Simulation summary

Within binary-encounter-Bethe (BEB) theory on G0W0 levels//ωB97X-D3(BJ), gaseous GeCl(OH)3 (name: chlorotrihydroxygermane) (remark: not checked against measurements) is found to have an electron-impact TICS at 15 eV of 0.953 Å², an electron-impact TICS at 20 eV of 3.34 Å², an electron-impact TICS at 30 eV of 7.10 Å², an electron-impact TICS at 50 eV of 10.6 Å², an electron-impact TICS at 70 eV of 11.6 Å² and an electron-impact TICS at 100 eV of 11.7 Å².

Within binary-encounter-Bethe (BEB) theory on G0W0 levels//ωB97X-D3(BJ), gaseous LuF3 (name: lutetium trifluoride) (remark: not checked against measurements) is found to have an electron-impact TICS at 15 eV of 0.147 Å², an electron-impact TICS at 20 eV of 1.42 Å², an electron-impact TICS at 30 eV of 3.47 Å², an electron-impact TICS at 50 eV of 5.78 Å², an electron-impact TICS at 70 eV of 6.88 Å² and an electron-impact TICS at 100 eV of 7.51 Å².